Compound & Symmetry & Case & Theory & Remark & Result \\
\hline
WPt4 & I4/m & - & MGGAC & - & density of states within about 0.2 eV of the Fermi level 0.758 states/eV per atom \\
Bi$_{2}$UO$_{6}$ & P$\bar{3}$m1 & (11$\bar{2}$0)-oriented surface, thickness t = 3.9 Å & HSE06 & - & electron affinity 3.09 eV \\
V$_{2}$Se$_{3}$SN$_{6}$Cl$_{4}$ & P1 & - & r2SCAN+D3(BJ) & doubtful & hole mass (harmonic mean over directions) 3.045 m_e \\
Ga$_{3}$FeMg$_{2}$ & Cmcm & (010)-oriented surface, thickness t = 8.5 Å & r2SCAN & - & mean distance to the nearest neighbour 2.608 Å; distance between the film's outermost nuclei 7.356 Å; shortest distance between two atoms 2.407 Å \\
SnCs$_{2}$Cl$_{4}$Br$_{2}$ & I4/mmm & - & PBEsol & - & bulk modulus 11 GPa \\
ZrHfCSi & P4/mmm & (110)-oriented surface, thickness t = 10.0 Å & r2SCAN & - & mean distance to the nearest neighbour 2.390 Å; distance between the film's outermost nuclei 8.532 Å; shortest distance between two atoms 2.207 Å \\
SrB$_{2}$MnO$_{6}$ & R$\bar{3}$ & neutral Mn interstitial, 40 atoms/cell & GW (G₀W₀@r2SCAN) & - & computed gap between filled and empty levels 2.002 eV \\
vanadium aluminum carbide MAX phase & - & O atom occupying a C lattice site, 1 out of 8 & PBEsol & - & substitution energy -2.02 eV \\
CuCd$_{2}$P$_{2}$O$_{8}$ & P$\bar{1}$ & (001)-oriented surface, thickness t = 19.5 Å & HSE06 & - & largest spin moment on one atom 0.773 μB \\
PtMn$_{5}$C$_{2}$ & Immm & - & AM05 & - & net magnetic moment 1.18 μB per atom \\
GaNi$_{2}$Y$_{2}$ & Immm & (010)-oriented surface, thickness t = 5.3 Å & PBEsol & - & work function 3.83 eV \\
Pd$_{3}$Mg$_{2}$Sb & - & (11$\bar{2}$0) thin film, roughly 9 angstroms thick, using the ordered phase's crystallographic axes & r2SCAN & - & work function 4.13 eV \\
Ag$_{4}$Pt$_{5}$ & I4/mmm & (100)-oriented surface, thickness t = 8.5 Å & r2SCAN+SOC & - & work function 4.72 eV \\
Pt$_{3}$SnS$_{8}$ & P2/m & ultrathin sheet, thickness of 3 layers & LDA & - & ionization potential 6.29 eV \\
zinc(II) oxide (ZnO) & P3m1 & Ag atom occupying a Zn lattice site (site 6 of 6), doped with 5.56% silver & CAM-B3LYP & - & computed gap between filled and empty levels 3.140 eV; net spin moment of the cell 1 μB; largest spin moment on one atom 0.450 μB \\
τ-manganese aluminum & P4/mmm & Ir atom occupying a Mn lattice site, 1 out of 16 & r2SCAN & - & lattice constant a 2.736 Å; lattice constant c 3.594 Å; mean distance from the doped site to its 12 nearest neighbours 2.680 Å; change in volume per atom 0.309 % \\